La₃Y₂LuO₉ (P3m1, trigonal) was studied in MACE-MPA-0+D3(BJ) (machine-learned potential), where its ΔHf equals -3.44 eV atom⁻¹.
Within PBEsol+D3(BJ), CaZnO₂ (P3₁21, trigonal) (remark: doubtful: it includes the strain energy of another functional's geometry) is found to have a ΔHf of -2.29 eV atom⁻¹.
Within DFT-PBEsol, Ca₄Ag₂Ga (R3̄m, rhombohedral) is found to have a ΔHf of -0.28 eV atom⁻¹.
Within DFT-PBEsol, Hf₅ZrRu₆ (Cmmm, orthorhombic) is found to have a ΔHf of -0.74 eV atom⁻¹.
Ir₂AuZn₃ (P4/mmm, tetragonal) was studied in PET-OMat-S (machine-learned potential), where its ΔHf equals -0.19 eV atom⁻¹.
Within optPBE-vdW, Cu₂SnP₂ (P3̄m1, trigonal) (remark: doubtful: it includes the strain energy of another functional's geometry) is found to have a ΔHf of 0.03 eV atom⁻¹.
V₂MoWPd₈ (I4/mmm, tetragonal) was studied in OFR2 (remark: doubtful: it includes the strain energy of another functional's geometry), where its ΔHf equals -0.17 eV atom⁻¹.
Within DFT-PBEsol, Ca₂PtSi (P2₁/m, monoclinic) is found to have a ΔHf of -0.77 eV atom⁻¹.
Within DFT-PBEsol, Y₈Ni₄Al₃Ga (I4/mmm, tetragonal) is found to have a ΔHf of -0.42 eV atom⁻¹.
Within r²SCAN+rVV10, Hf₃S₂SeTe₃ (P31m, trigonal) (remark: doubtful: it includes the strain energy of another functional's geometry) is found to have a ΔHf of -1.36 eV atom⁻¹.
Within DFT (r2SCAN), SrNiAgGe (P4/nmm) (remark: doubtful: it includes the strain energy of another functional's geometry) is found to have a ΔHf of -0.35 eV atom⁻¹.
HfPt2S2Se4 (C2/m) was studied in r²SCAN+D3(BJ), where its ΔHf equals -0.86 eV atom⁻¹.
Within SOGGA, Na₂CuAs (Cmcm, orthorhombic) is found to have a ΔHf of -0.29 eV atom⁻¹.
Within r²SCAN+SOC, Ta₃NbC₂N₂ (P6̄m2, hexagonal) (remark: doubtful: it includes the strain energy of another functional's geometry) is found to have a ΔHf of -0.82 eV atom⁻¹.
Within hybrid DFT (HSE06), MgTiPdIn (P4mm, tetragonal) is found to have a ΔHf of -0.45 eV atom⁻¹.
Within DFT-PBEsol, PdFeCu3Ni2 (P1) is found to have a ΔHf of 0.02 eV atom⁻¹.